Simulation summary

## HoS (space group Fm-3m)
isotropic Eliashberg theory in PBEsol results
isotropic Eliashberg Tc: 2.2 K

## MgAl (space group P4/mmm)
isotropic Eliashberg theory in r²SCAN results
isotropic Eliashberg Tc: 0.6 K

## cubic Nb5W3 (space group Im-3m, no. 229), spin-orbit: if heavy
Eliashberg theory (on r²SCAN's linear response, with PBEsol's spin-orbit correction) results
isotropic Eliashberg Tc: 2.9 K
superconducting transition temperature from anisotropic Eliashberg theory in r2SCAN, including any correction for spin-orbit coupling: 3.2 K
electron-phonon mass enhancement parameter λ: 0.63
logarithmic average phonon frequency ω_log in r2SCAN, including any spin-orbit correction: 15.2 meV
γ (r2SCAN, with SOC correction if any): 28.92 mJ/(mol K²)
clean-limit London penetration depth (r2SCAN, with any spin-orbit correction): 32 nm

## Ni4CuAl3 (space group P4/mmm)
isotropic Eliashberg theory in r²SCAN results
isotropic Eliashberg Tc: 0.0 K